Relaxed structures from a DFT study of Al on La's site next to Y on La's site in La2O3 (P-3m1)

They can include metastable forms, forms that only their symmetry keeps from distorting, and reference structures, such as a clean host or a free molecule. Many lattices were held, and may come from another functional. Learned potentials proposed many of the starting structures, and made any amorphous part.

A supercell with the defect (1 Al, 26 La, 42 O and 1 Y atoms), relaxed in r2SCAN:
70
Lattice="9.8381 -3.408 0 1.9676 -10.224 -6.127 -1.9676 10.224 -6.127" pbc="T T T"
La 1.959 -1.174 -10.792
La 7.837 -4.577 -10.69
La 5.894 -1.206 -10.732
O 1.93 1.111 -10.193
O 5.927 1.139 -10.177
O 9.829 -5.773 -10.045
O 3.897 -2.366 -10.049
O 7.919 -2.294 -10.002
O 3.912 2.28 -8.482
O 9.809 -8.068 -8.287
O 3.989 -4.583 -8.316
O 1.951 -1.136 -8.298
O 5.876 -1.138 -8.291
O 7.822 2.391 -8.307
O 7.823 -4.575 -8.176
O 0.004 2.365 -8.24
O 5.454 -8.235 -7.81
La 9.832 -5.767 -7.663
La 3.917 -2.311 -7.671
La 1.985 1.168 -7.733
La 5.863 1.175 -7.721
La 3.933 4.539 -7.729
La -0.048 4.67 -7.661
La 7.765 -9.148 -7.611
La 2.027 -5.758 -7.634
La 5.838 -5.834 -7.598
La 7.866 -2.259 -7.647
O -0.034 7.023 -6.297
O 10.022 -10.362 -6.209
O 7.853 -6.905 -6.214
O 1.971 -3.42 -6.201
O 3.924 0.223 -6.183
O 0.072 0.12 -6.092
O 7.784 0.093 -6.078
O 5.679 3.299 -6.134
O 2.178 3.376 -6.146
O 7.527 6.554 -6.06
O 6.146 -10.537 -6.002
O 3.768 -6.461 -5.965
O 5.891 -3.269 -6.015
O 3.969 6.684 -5.983
Y 3.98 2.3 -4.861
La 5.858 -7.988 -4.765
La 7.849 -4.475 -4.671
La 1.978 -1.016 -4.739
La 0.068 2.287 -4.728
La 1.964 -7.888 -4.633
La 9.821 -7.887 -4.622
La 3.916 -4.494 -4.616
La 5.914 -1.103 -4.609
La 7.78 2.206 -4.576
La 2.079 5.602 -4.607
O 5.928 -5.679 -4.074
O 2.148 1.278 -4.059
O 9.904 -5.586 -4.026
O 7.973 -2.179 -3.963
O 3.854 -2.123 -3.957
O 0.01 4.525 -4.023
O 1.89 -5.611 -3.887
O 5.699 1.232 -3.872
O 3.928 4.276 -3.831
O 7.853 -4.521 -2.286
Al 2.011 1.181 -2.267
O 3.934 -4.476 -2.157
O 5.967 -1.179 -2.182
O 1.939 -0.619 -2.151
O 0.427 2.038 -2.137
La 9.884 -5.511 -1.556
La 8.016 -2.29 -1.513
La 3.883 -2.14 -1.525

A supercell with the defect (1 Al, 26 La, 42 O and 1 Y atoms), relaxed in HSE06:
70
Lattice="9.8381 -3.408 0 1.9676 -10.224 -6.127 -1.9676 10.224 -6.127" pbc="T T T"
La 1.952 -1.188 -10.78
La 7.841 -4.571 -10.682
La 5.881 -1.222 -10.718
O 1.925 1.105 -10.205
O 5.925 1.129 -10.174
O 9.828 -5.789 -10.043
O 3.886 -2.371 -10.042
O 7.924 -2.291 -9.996
O 3.904 2.279 -8.489
O 9.798 -8.081 -8.286
O 4.009 -4.584 -8.308
O 1.942 -1.139 -8.303
O 5.87 -1.146 -8.288
O 7.809 2.394 -8.314
O 7.832 -4.572 -8.162
O 0.003 2.386 -8.24
O 5.45 -8.239 -7.795
La 9.832 -5.786 -7.674
La 3.905 -2.314 -7.679
La 7.87 -2.254 -7.655
La 1.979 1.165 -7.743
La 5.853 1.172 -7.724
La 3.929 4.534 -7.733
La -0.055 4.693 -7.675
La 7.75 -9.161 -7.618
La 5.848 -5.845 -7.602
La 2.032 -5.75 -7.628
O -0.039 7.071 -6.345
O 10.068 -10.39 -6.215
O 7.841 -6.932 -6.223
O 1.966 -3.427 -6.23
O 3.897 0.238 -6.199
O 7.767 0.107 -6.068
O 0.091 0.159 -6.085
O 5.651 3.278 -6.148
O 2.197 3.391 -6.137
O 7.502 6.517 -6.079
O 6.171 -10.571 -6.02
O 3.746 -6.439 -5.958
O 5.905 -3.254 -5.984
O 3.971 6.652 -5.932
Y 3.981 2.303 -4.876
La 5.861 -7.986 -4.746
La 7.839 -4.459 -4.656
La 1.974 -0.996 -4.733
La 0.073 2.293 -4.717
La 1.962 -7.861 -4.614
La 9.808 -7.877 -4.608
La 3.918 -4.491 -4.612
La 5.919 -1.116 -4.597
La 7.766 2.184 -4.555
La 2.103 5.586 -4.585
O 5.925 -5.681 -4.077
O 2.152 1.29 -4.063
O 9.897 -5.581 -4.041
O 7.982 -2.175 -3.957
O 3.844 -2.116 -3.966
O 0.012 4.537 -4.024
O 1.881 -5.589 -3.883
O 5.69 1.223 -3.869
O 3.944 4.265 -3.815
O 7.839 -4.517 -2.294
Al 2.011 1.189 -2.275
O 3.934 -4.475 -2.162
O 5.972 -1.191 -2.184
O 1.934 -0.612 -2.176
O 0.426 2.044 -2.151
La 9.881 -5.502 -1.568
La 8.03 -2.286 -1.518
La 3.868 -2.132 -1.538

A supercell with the defect (1 Al, 26 La, 42 O and 1 Y atoms), relaxed in PBEsol:
70
Lattice="9.8381 -3.408 0 1.9676 -10.224 -6.127 -1.9676 10.224 -6.127" pbc="T T T"
La 1.957 -1.191 -10.776
La 7.844 -4.567 -10.681
La 5.875 -1.23 -10.719
O 1.924 1.103 -10.194
O 5.918 1.125 -10.173
O 9.83 -5.79 -10.039
O 3.884 -2.377 -10.031
O 7.924 -2.287 -9.993
O 3.905 2.282 -8.495
O 9.795 -8.084 -8.296
O 4.017 -4.591 -8.302
O 5.869 -1.152 -8.291
O 1.942 -1.141 -8.299
O 7.807 2.388 -8.32
O 7.836 -4.57 -8.163
O 0.004 2.392 -8.239
O 5.46 -8.232 -7.792
La 9.833 -5.795 -7.673
La 3.903 -2.318 -7.674
La 7.872 -2.251 -7.654
La 1.983 1.167 -7.74
La 5.848 1.169 -7.724
La 3.931 4.532 -7.733
La -0.052 4.702 -7.674
La 7.756 -9.158 -7.617
La 5.862 -5.844 -7.597
La 2.029 -5.744 -7.627
O -0.044 7.084 -6.363
O 10.072 -10.381 -6.216
O 7.848 -6.942 -6.233
O 1.962 -3.448 -6.25
O 3.897 0.252 -6.211
O 5.649 3.273 -6.157
O 7.764 0.102 -6.059
O 0.09 0.169 -6.072
O 2.216 3.399 -6.138
O 7.499 6.517 -6.087
O 6.148 -10.581 -6.007
O 5.915 -3.254 -5.973
O 3.733 -6.453 -5.943
O 3.972 6.647 -5.907
Y 3.984 2.305 -4.878
La 5.858 -7.988 -4.747
La 7.839 -4.451 -4.657
La 1.966 -0.99 -4.738
La 0.066 2.298 -4.721
La 1.964 -7.852 -4.609
La 9.804 -7.882 -4.609
La 3.922 -4.492 -4.615
La 5.921 -1.118 -4.597
La 7.766 2.18 -4.558
La 2.114 5.579 -4.581
O 5.928 -5.684 -4.08
O 2.148 1.292 -4.073
O 9.894 -5.584 -4.045
O 3.842 -2.117 -3.976
O 0.014 4.542 -4.023
O 1.885 -5.582 -3.876
O 7.979 -2.172 -3.949
O 5.694 1.218 -3.867
O 3.953 4.268 -3.81
O 7.838 -4.51 -2.298
Al 2.008 1.19 -2.273
O 3.938 -4.47 -2.169
O 5.966 -1.19 -2.18
O 1.928 -0.626 -2.193
O 0.412 2.052 -2.158
La 9.877 -5.506 -1.571
La 8.033 -2.28 -1.517
La 3.856 -2.129 -1.547

A supercell with the defect (1 Al, 26 La, 42 O and 1 Y atoms), relaxed in RPBE:
70
Lattice="9.8381 -3.408 0 1.9676 -10.224 -6.127 -1.9676 10.224 -6.127" pbc="T T T"
La 1.959 -1.174 -10.799
La 7.839 -4.574 -10.694
La 5.889 -1.209 -10.735
O 1.928 1.111 -10.206
O 5.926 1.137 -10.183
O 9.828 -5.776 -10.053
O 3.893 -2.369 -10.049
O 7.919 -2.29 -10.009
O 3.909 2.279 -8.483
O 9.812 -8.071 -8.289
O 3.995 -4.582 -8.308
O 1.948 -1.133 -8.303
O 5.876 -1.139 -8.293
O 7.819 2.389 -8.305
O 7.827 -4.569 -8.176
O 0.005 2.368 -8.24
O 5.466 -8.23 -7.787
La 9.834 -5.769 -7.667
La 3.914 -2.307 -7.67
La 7.867 -2.255 -7.651
La 1.984 1.167 -7.736
La 5.862 1.173 -7.722
La 3.932 4.538 -7.73
La -0.046 4.673 -7.661
La 7.774 -9.15 -7.611
La 2.029 -5.755 -7.633
La 5.848 -5.83 -7.598
O -0.032 7.016 -6.301
O 10.022 -10.361 -6.214
O 7.865 -6.902 -6.219
O 1.968 -3.414 -6.205
O 3.923 0.214 -6.19
O 0.076 0.124 -6.088
O 7.78 0.094 -6.077
O 5.682 3.297 -6.142
O 2.176 3.385 -6.149
O 7.533 6.557 -6.063
O 6.134 -10.544 -5.998
O 3.759 -6.467 -5.961
O 5.898 -3.264 -6.011
O 3.966 6.676 -5.976
Y 3.986 2.303 -4.866
La 5.856 -7.99 -4.768
La 7.85 -4.471 -4.67
La 1.975 -1.016 -4.737
La 0.068 2.288 -4.728
La 1.965 -7.882 -4.64
La 9.819 -7.885 -4.622
La 3.917 -4.495 -4.62
La 5.914 -1.107 -4.61
La 7.783 2.201 -4.58
La 2.083 5.6 -4.606
O 5.931 -5.68 -4.081
O 2.151 1.28 -4.057
O 9.903 -5.586 -4.024
O 7.975 -2.176 -3.959
O 3.852 -2.124 -3.959
O 0.013 4.526 -4.025
O 1.888 -5.606 -3.89
O 5.7 1.23 -3.87
O 3.936 4.274 -3.827
O 7.85 -4.52 -2.282
O 3.937 -4.477 -2.161
O 5.966 -1.183 -2.176
Al 2.013 1.18 -2.249
O 1.939 -0.631 -2.136
O 0.418 2.045 -2.121
La 9.88 -5.515 -1.551
La 8.017 -2.287 -1.509
La 3.88 -2.144 -1.525
